Simulation summary

Compound; Symmetry; Case; Functional; Remark; Result
ordered In0.5Al0.5S; C2/c; at the lattice parameters of InAlSe2; DFT (r2SCAN); without LO-TO splitting; highest-frequency Γ mode without LO–TO splitting 476 cm-1
CaZrCo2; P4/mmm; -; vdW-DF-cx; -; net magnetic moment μ 0.12 μB/atom